Simulation summary

formula & symmetry & system & theory & remark & result \\
\hline
Li$_2$PtSb & No. 216 & - & r2SCAN+rVV10 & - & density ρ 8.85 g/cc; decomposition energy ΔE$_d$ (compound minus competing phases) -24 meV atom⁻¹; E$_{coh}$ per atom 3.75 eV atom⁻¹; DOS at the Fermi level 0.30 per eV per atom \\
Nb$_{18}$Ga$_{11}$Sn & No. 5 & - & r2SCAN & - & shear modulus μ 101 GPa; Young's modulus 254 GPa \\
SrHgCd$_2$ & No. 63 & - & r2SCAN & - & bulk modulus 44 GPa \\
CaIn2P2 & P63/mmc & - & HSE06 & - & enthalpy of formation -0.71 eV atom⁻¹ \\
Li$_4$Ni$_3$Sn$_5$O$_{16}$ & No. 1 & - & r2SCAN+U & the magnetic order is undecided & maximum local moment m$_{max}$ 1.67 μB; volume magnetization μ$_{0M}$ 0.15 T; energetic preference for ferromagnetism over the lowest-lying alternative ordering 1 meV per magnetic atom \\
W$_{15}$Ru$_{48}$Ir & No. 42 & - & r2SCAN & - & volume 14.0 Å³ per atom \\
La$_6$Au$_2$N & No. 14 & (10-3) surface plane & r2SCAN & - & surface energy 0.81 J m⁻² \\
SrUF$_6$ & No. 225 & - & r2SCAN+rVV10 & - & density ρ 3.78 g/cc; decomposition energy ΔE$_d$ (compound minus competing phases) 142 meV atom⁻¹; E$_{coh}$ per atom 5.67 eV atom⁻¹ \\
HgC$_4$N$_2$H$_4$Br$_2$ & No. 12 & - & HSE06 & - & calculated band-gap energy 3.14 eV \\
MgZn$_2$As$_2$ & No. 164 & - & r2SCAN+rVV10 & - & electron band mass 0.19 m_0 \\
Ni$_2$Si & No. 189 & (10-11) surface plane, no spin & r2SCAN & - & surface energy 2.02 J m⁻² \\
Pb$_2$BrClF$_2$ & No. 99 & - & r2SCAN+rVV10 & - & volume 21.0 Å³ per atom \\
AgScSe$_2$ & No. 160 & (10-11) surface plane & r2SCAN & - & surface energy 0.46 J m⁻² \\
ZrTa$_2$C$_2$ & No. 71 & - & r2SCAN & - & degree of elongation of the equilibrium particle shape 1.01; flatness of the minimum-surface-energy crystal shape 1.06; Wulff area fraction of the main facet family 58 %; mean surface energy of the equilibrium morphology 2.31 J m⁻²; 5 nm particle formation energy -0.485 eV atom⁻¹; Wadell sphericity of the Wulff polyhedron 0.85 \\
CaRu2Ge2 & I4/mmm & - & r2SCAN & - & enthalpy of formation -0.56 eV atom⁻¹ \\
In$_2$TeSe$_2$ & No. 109 & - & HSEsol & - & calculated smallest direct gap 2.18 eV; calculated electronic band gap E$_g$ with SOC included 2.00 eV; density ρ 5.03 g/cc; decomposition energy ΔE$_d$ (compound minus competing phases) 1 meV atom⁻¹ \\